Q: What does DFT-PBEsol give for gallium aluminum arsenide (GaAl3As4) (Pm, no. 6)?
A: The bulk elastic modulus is 72 GPa.

Q: What does DFT (LDA) give for SnWO5 (Pmc21)?
A: The bulk elastic modulus is 145 GPa.

Q: What does MACE-MPA-0 (machine-learned potential) give for copper oxide (Cu2O) (Pn-3m, no. 224)?
A: The bulk elastic modulus is 115 GPa.
Measurements on it find a bulk modulus of 110 GPa (cuprite, low-temperature limit).

Task: estimate the MACE-MPA-0 (machine-learned potential) result for the Co-Cu-Al compound CoCuAl (I4mm, no. 107).
Answer: bulk elastic modulus 151 GPa

Task: estimate the PET-MAD-S 1.6 (machine-learned potential) result for Zn8Se2Te5S (Pm, no. 6).
Answer: bulk elastic modulus 52 GPa

Task: estimate the MACE-MPA-0 (machine-learned potential) result for the Ta-Mo-Co compound Ta2MoCo (Fm-3m, no. 225).
Answer: bulk elastic modulus 243 GPa

Task: estimate the SevenNet-0 (machine-learned potential) result for ScInGa2O6 (R3).
Answer: bulk elastic modulus 161 GPa

Task: estimate the GFN1-xTB (tight binding) result for AlGa3PAs2Sb (Cm, no. 8).
Answer: bulk elastic modulus 61 GPa

Task: estimate the r²SCAN+rVV10 result for cubic ZrO2 (Fm-3m, no. 225).
Answer: bulk elastic modulus 262 GPa
As measured, ZrO2 (cubic, Fm-3m) has a bulk modulus of 239 GPa (film, nanostructure, nanocrystalline, 5-10 nm grains, stabilizer-free, derived from indentation, nanoindentation).

Task: estimate the PBE+D3 result for ZnSnBr6 (R3).
Answer: bulk elastic modulus 18 GPa

Q: What does DFT-PBEsol give for indium aluminum gallium nitride (InAl4GaN6) (Cm, no. 8)?
A: The bulk elastic modulus is 186 GPa.

Q: What does DFT-PBEsol give for TaWC (P3m1)?
A: The bulk elastic modulus is 302 GPa.

Task: estimate the PET-OMat-S (machine-learned potential) result for Si5C3Ge2 (I-4m2, no. 119).
Answer: bulk elastic modulus 131 GPa

Task: estimate the DFT-PBEsol result for GaAl2B2N5 (Cm, no. 8).
Answer: bulk elastic modulus 248 GPa

Task: estimate the DFT-PBEsol result for In2GaP2Sb (P3m1, no. 156).
Answer: bulk elastic modulus 58 GPa

Q: What does GFN1-xTB (tight binding) give for yttrium indium gallium nitride (YIn2Ga3N6) (P31m, no. 157)?
A: The bulk elastic modulus is 81 GPa.

Task: estimate the PET-OMAD-S (machine-learned potential) result for Ag2BrCl (P4/mmm).
Answer: bulk elastic modulus 52 GPa

Q: What does PET-MAD-S 1.6 (machine-learned potential) give for NbSiC2 (R3m, no. 160)?
A: The bulk elastic modulus is 198 GPa.

Q: What does rigid-ion Morse (force field) give for Ba2SiGeO6 (P2_1, no. 4)?
A: The bulk elastic modulus is 37 GPa.

Q: What does MACE-MPA-0 (machine-learned potential) give for Zr3WCoRuSi3 (Pm, no. 6)?
A: The bulk elastic modulus is 187 GPa.

Task: estimate the PET-OMAD-S (machine-learned potential) result for indium aluminum gallium nitride (In3Al2GaN6) (Cm, no. 8).
Answer: bulk elastic modulus 155 GPa

Q: What does MACE-MPA-0 (machine-learned potential) give for manganese vanadium phosphide (MnVP2) (Pmn2_1, no. 31)?
A: The bulk elastic modulus is 107 GPa.

Task: estimate the MACE-MPA-0 (machine-learned potential) result for Pb4Si4C5Ge3 (Pm).
Answer: bulk elastic modulus 63 GPa

Task: estimate the PET-OMat-S (machine-learned potential) result for potassium niobium selenide (K3NbSe4) (R3c, no. 161).
Answer: bulk elastic modulus 14 GPa

Q: What does PET-OMat-S+D3(BJ) (machine-learned potential) give for GaAl2AsSb2 (P3m1)?
A: The bulk elastic modulus is 58 GPa.

Task: estimate the EAM (force field) result for Ta3Mo5 (Im-3m).
Answer: bulk elastic modulus 236 GPa

Q: What does PET-OMat-S (machine-learned potential) give for Ir2PdNi3Si3 (Amm2)?
A: The bulk elastic modulus is 212 GPa.

Task: estimate the MACE-MPA-0 (machine-learned potential) result for the W-Ag compound W2Ag (Fmmm, no. 69).
Answer: bulk elastic modulus 155 GPa

Task: estimate the DFT-PBE result for CuPt-ordered InAlP2 (R3m).
Answer: bulk elastic modulus 70 GPa

Task: estimate the PET-MAD-S 1.6+D3(BJ) (machine-learned potential) result for In6AlGaP2Sb6 (Imm2).
Answer: bulk elastic modulus 50 GPa

Q: What does SevenNet-0 (machine-learned potential) give for the Ti-Nb-Co-Al compound TiNb2Co4Al5 (Pm, no. 6)?
A: The bulk elastic modulus is 152 GPa.

Task: estimate the DFT-PBE result for GaAlAsP (I2_12_12_1, no. 24).
Answer: bulk elastic modulus 72 GPa